RbHgRhCl6 (space group Imma) was studied in r2SCAN+rVV10, where its density ρ equals 3.92 g/cm3, its energy relative to the most stable decomposition products equals 113 meV/atom and its cohesive energy equals 2.82 eV per atom.

Within r²SCAN, Gd3TlN (space group #221) is found to have a largest atom-resolved magnetic moment of 7.02 μ_B, a μ_0M_s of 2.21 T, a spin polarization ratio at the Fermi energy (absolute value) of 63 % and a magnetic energy difference ΔE = E_other − E_FM (lowest-energy other order) of 12 meV per magnetic atom.

Within GGA-PBE, CdZnSi2As4 (space group #121) is found to have a total magnetic moment per atom of 0.00 μB per atom.

Within the RPA on formation and cohesion (on PBEsol's orbitals), BaAl2 (space group Fd-3m) is found to have a cohesive energy in the random-phase approximation of 3.01 eV per atom and a RPA formation energy of -0.29 eV per atom.

Ca2Al2(B2O5)(BO3)2 (space group #2) was studied in DD-r2SCANH, where its theoretical band gap equals 9.33 eV.

Within r²SCAN, Hf5Al3 (space group #193) is found to have a largest atom-resolved magnetic moment of 0.11 μ_B, a μ_0M_s of 0.04 T, a spin polarization ratio at the Fermi energy (absolute value) of 3 % and a magnetic energy difference ΔE = E_other − E_FM (lowest-energy other order) of 2 meV per magnetic atom.

KPtPb2 (space group R-3m) was studied in r2SCAN+rVV10, where its density ρ equals 8.96 g/cm3, its cohesive energy equals 3.58 eV per atom and its DOS(E_F) equals 0.302 per eV per atom.

Experiment gives CuTe (Pmmn) a formation enthalpy of -6 kcal/mol (298 K). CuTe (space group #187) was studied in HSE, where its formation enthalpy equals -0.07 eV per atom.

Within r²SCAN, Cs4Pb5 (space group I4) is found to have a total magnetic moment per atom of 0.00 μB per atom.

Within r2SCAN+U, Cs2CoCl6 (space group #225) is found to have a formation enthalpy of -1.32 eV per atom.

Within r²SCAN, Ba2ZrGeO6 (space group #225) is found to have a total magnetic moment per atom of 0.00 μB per atom.

EuAu2F8 (space group #97) was studied in r²SCAN, where its largest atom-resolved magnetic moment equals 6.26 μ_B, its μ_0M_s equals 0.47 T, its spin polarization ratio at the Fermi energy (absolute value) equals 100 % and its magnetic energy difference ΔE = E_other − E_FM (lowest-energy other order) equals 29 meV per magnetic atom.